Calculated properties

rubidium copper bromide RbCu<sub>3</sub>Br<sub>4</sub> (P2, monoclinic) by r2SCAN+rVV10 => net magnetic moment 0.00 μB per atom
zirconium ruthenium boride ZrRu<sub>3</sub>B<sub>2</sub> (P6/mmm, hexagonal) by r²SCAN => volume 12.6 Å³ per atom
Si<sub>2</sub>O<sub>3</sub>ClF (P3, trigonal) by vdW-DF-cx => formation energy -2.62 eV per atom
beryllium monoxide (Pm-3n, cubic) by r²SCAN => density 2.49 g/cm³, energy above competing phases 114 meV/atom, cohesive energy 6.18 eV/atom [experiment: BeO (P63mc): density 3.01 g/cm³ (theoretical density), cohesive energy 280.55 kcal/mol (single crystal, atomization enthalpy at 298.15 K)]
cesium titanium vanadium bromide Cs<sub>2</sub>TiVBr<sub>6</sub> (P-3m1, trigonal) by r2SCAN+U => calculated least direct gap 2.13 eV
calcium europium hydride CaEu<sub>2</sub>H<sub>6</sub> (P-62m, hexagonal) by r2SCAN+rVV10 => net magnetic moment 1.56 μB per atom
rubidium copper hafnium telluride RbCuHfTe<sub>3</sub> (P2<sub>1</sub>/m, monoclinic) by r2SCAN+rVV10 => net magnetic moment 0.00 μB per atom
K2SrWO5 (C2) by r²SCAN => net magnetic moment 0.00 μB per atom